Simulation summary

[transition-state theory on HSE06-D3(BJ)//r2SCAN+rVV10] fluorinated (101̄0) facet of wurtzite-phase ZnO carrying 11.9 F per square nanometre, ligand transfer F* + CH3COCl → Cl* + CH3COF, which hands Cl to a top Zn atom (originally bonded to 4 F and 1 O), in-plane supercell area: 1.34 nm2 (remark: r2SCAN+rVV10 missed its lab check on barriers; a higher saddle may lie on the way; the barrier may be largely the molecule's release from another site; the surface is metastable, as it has a lower form): log10 of the rate of crossing the barrier in s⁻¹ (from the gas at 1 Torr, per free site, 150 °C) = 2.5, log10 of the rate of crossing the barrier in s⁻¹ (from the gas at 1 Torr, per free site, 250 °C) = 2.2, log10 of the rate of crossing the barrier in s⁻¹ (from the gas at 1 Torr, per free site, 350 °C) = 2.0
[HISS] O vacancy near the interfaces of Al₂O₃ over SiO₂ on Si(001), 0.9 Å into amorphous SiO₂ from interface 4, the lower (001) face of Si against SiO₂, site bonded to 2 Si (remark: one site in one model; one charge is only metastable; includes a wider rearrangement of the stack; not converged with the cell's size; the same calculation in HSE06 missed its lab check): transition level above valence band of Si (+1/0) = -1.56 eV
[HSE06 ΔSCF on r2SCAN geometries] ordered Hf₀.₅Zr₀.₅O₂ (Pc), yttrium–yttrium defect pair (YZr–YHf), polar orthorhombic phase, Hf and Zr in alternate (001) planes, charge 0, atom: O with 1 Hf at 2.01 Å, 1 Zr at 2.19 Å and 2 Y at 2.19 to 2.29 Å, 2.2 Å from the defect (remark: such values missed their lab check): core-level O 1s binding-energy shift (relative to the same site in the perfect crystal) = -0.27 eV, core-level O 1s binding-energy shift (relative to the mean over O's sites in the perfect crystal) = -0.02 eV
[PBEsol on r2SCAN geometries] Ti dissolved interstitially in amorphous silicon nitride SiN:H with 20% H, in charge state +4, E_F = (E_VBM + E_CBM)/2, averaged over the most favourable site per cell (remark: not checked against measurements; the glass is a bond-switching model): solution energy (against bulk Ti) = 4.64 eV, solution energy (against a free Ti atom) = -1.18 eV
[ωB97M-V without VV10//ωB97X-D3(BJ)] gaseous Zr(OMe)4(NCMe), name: (acetonitrile)tetramethoxozirconium (remark: not checked against measurements): mean static electronic polarizability = 21.6 Å³
[ωB97X-D3(BJ)] exchange reaction RhHF₅(g) + AlH₃(g) → RhH₂F₄(g) + AlH₂F(g): Al-F distance (new bond in the second product) = 1.66 Å, Al-F Mayer bond order (new bond in the second product) = 1.08, Hirshfeld charge on the Al in the second product = 0.61 e
[G0W0@ωB97X-D3(BJ)//ωB97X-D3(BJ)] gaseous Ga(iPr), name: isopropylgallium (remark: not checked against measurements): binding energy of occupied level 8 (counted from the highest, with levels of like energy grouped) = 18.8 eV, binding energy of occupied level 9 (counted from the highest, with levels of like energy grouped) = 22.2 eV, binding energy of occupied level 10 (counted from the highest, with levels of like energy grouped) = 24.8 eV, binding energy of occupied level 11 (counted from the highest, with levels of like energy grouped) = 25.2 eV, binding energy of occupied level 12 (counted from the highest, with levels of like energy grouped) = 25.8 eV
[HSE06-D3(BJ)//r2SCAN+rVV10] α-cristobalite SiO2(101) with 4.9 single silanols per nm², reaction O-AlEt2* + O3 → O-AlEt(OOOEt)* (oxidant's insertion; following O-H* + AlEt3 → O-AlEt2* + C2H6; the grafted Al is bonded to one O and one OH of the surface), 1.63 nm² cell (remark: not checked against measurements; a barrierless path may exist; a lower path may exist; a spin crossing wasn't calculated; an electron probably moves on adsorption; its electronic state is in doubt; one determinant describes ozone poorly; the surface has already gained unpaired spins): activation barrier (from the adsorbed state) = 0.16 eV